Simulation summary

Sc3S4 (space group R-3m), (0001) surface by DFT-r2SCAN -> surface energy 0.03 J/m2
SeSn(11-21) surface (space group #186) by DFT-r2SCAN -> surface energy 0.18 J/m2
Re4Al3 (space group P4/nmm), (001) surface by DFT-r2SCAN -> surface energy 1.81 J/m2
N₄RhSc₆(110) surface (space group #139) by DFT-r2SCAN -> surface energy 1.33 J/m2
KNaO2 (space group P63/mmc), (10-12) surface by DFT-r2SCAN -> surface energy 0.65 J/m2
HfSbTa₂(001) surface (space group #131) by DFT-r2SCAN -> surface energy 1.78 J/m2
Tb4CoFeAlCrO12 (space group P-1), (1-12) surface by r2SCAN+rVV10 -> surface energy 1.80 J/m2
CsFe2Te2 (space group Cmmm), (131) surface by DFT-r2SCAN -> surface energy 0.28 J/m2
AlBO₄Zn(010) surface (space group #62) by DFT-PBEsol -> surface energy 0.97 J/m2
orthorhombic CMo₂(110) surface by DFT (LDA) -> surface energy 3.37 J/m2
N₈Th₆Y₃(10-11) surface (space group #162) by DFT-r2SCAN -> surface energy 1.44 J/m2
YAlO3 (space group P63cm), (11-20) surface by DFT-r2SCAN -> surface energy 0.86 J/m2
B₄Co₄CuFeNi₂(010) surface (space group #6) by DFT-r2SCAN -> surface energy 2.57 J/m2
Ga₅KP₆Sn(11-20) surface (space group #156) by DFT-r2SCAN -> surface energy 0.74 J/m2
Au₃Ge₅P₆(110) surface (space group #217) by r2SCAN+rVV10 -> surface energy 0.98 J/m2
Ga₄MgSe₇(010) surface (space group #44) by DFT-r2SCAN -> surface energy 0.46 J/m2